Simulation summary

According to HSE06 hybrid DFT, Zr4SeS3 in C2 (remark: doubtful: it includes the strain energy of another functional's geometry) has a mixing energy relative to ZrS and ZrSe in the I41md structure of 16.78 meV atom⁻¹.